First-principles data

We ran r2SCAN ΔSCF on r2SCAN+rVV10 geometries on a C atom (bonded to O and Co, and to 2 Ru of the surface) of intact adsorbed Co(CO)3(NO) on pristine Ru(0001) (adsorbed at a surface density of 0.99 × 10¹⁴ per cm²) (remark: not checked against measurements; partly dissociated, with a bond stretched by over 18%) and found that its C 1s BE shift (adsorbate-free surface WF added, ref. C bound to O and Co in Co(CO)<sub>3</sub>(NO) gas) is -3.42 eV, its initial-state part of the C 1s shift (relative to C bonded to O and Co in gaseous Co(CO)3(NO), after adding the adsorbate-free surface's work function) is 0.06 eV and its final-state (screening) part of the C 1s shift (relative to C bonded to O and Co in gaseous Co(CO)3(NO), after adding the adsorbate-free surface's work function) is -3.48 eV.
When osmium hopping between interstitial positions in MoC (molybdenum carbide) (P-6m2) is calculated with PBEsol on r2SCAN geometries (remark: not checked against measurements), the migration barrier within the (001) plane is 1.92 eV, the upper-bound activation energy for migration in three dimensions is 3.88 eV, the solution energy at the highest saddle point, relative to bulk Os is 11.43 eV, the energy cost of the true interstitial over the most stable form, where it replaces a host atom on its site is 0.24 eV and the direct interstitial hopping barrier (no intermediate substitutional configuration) is 1.96 eV.